With r2SCAN+rVV10, we obtain for InS (R3m) a lowest optical-branch frequency at the BZ center (negative for an imaginary mode) of 47.56 cm-1.
Calculations on Ruddlesden–Popper Sr3Ti2O7 (I4/mmm, no. 139) (under biaxial strain of +2% in the (001) plane) with GGA-PBE yield a m_e* of 0.65 m0.
With PBE+D3(BJ), we obtain for trigonal elemental selenium (under biaxial strain of +1.6% in the (10-10) plane) (remark: doubtful: the result may have an error that comes from the set-up or the analysis) a mean NN distance of 2.447 Å.
With PBE+U, we obtain for CoNi3O4 (P2/m) (+1.5% uniaxial strain along [100]) a magnetic moment per atom of 0.12 μB/atom.